Crystal; Space group; System; Theory; Result
Zn3BeSe4; R3m; temperature: 300; DFT (r2SCAN); "lattice thermal conductivity along c at 300 K by the Boltzmann equation in r2SCAN 13.80 W/(m K); rise in the lattice thermal conductivity in r2SCAN at 300 K with one isotope of each element 5.0 %"
Na3V5O14; No. 2; temperature: 300; r²SCAN+rVV10; lattice thermal conductivity along c at 300 K by the Boltzmann equation in r2SCAN 1.02 W/(m K)
CoRu3Sb9Te3; No. 146; temperature: 300, grain: 50; DFT (r2SCAN); "lattice thermal conductivity along c at 300 K by the Boltzmann equation in r2SCAN 11.43 W/(m K); share of the lattice thermal conductivity in r2SCAN at 300 K that is left in grains of 50 nm 29 %"
YIn11N12; No. 8; temperature: 300, grain: 20; r²SCAN+rVV10; lattice thermal conductivity along c at 300 K by the Boltzmann equation in r2SCAN 63.05 W/(m K)